1. HfGa2-type Al₂Ti: DFT-HSE06 density of states within about 0.4 eV of the Fermi energy 0.324 states/eV per atom